Calculated properties

PBEsol on HSE06 geometries gives Cd on Si's site in 4H-SiC in P63mc (4H polytype, charge +1, spin 3/2, on the hexagonal site of Si, about C3v symmetry, nucleus: Si with 4 C at 1.86 to 1.88 Å, 1.86 Å from the atom with the most spin, mean of 3 alike, the lower in isotropic coupling's size of 2 such) (remark: the isotropic part lacks core polarization) an isotropic ²⁹Si hyperfine parameter A_iso of 4.31 MHz and a silicon-29 dipolar hyperfine coupling constant (A∥ − A_iso)/2 of -0.27 MHz.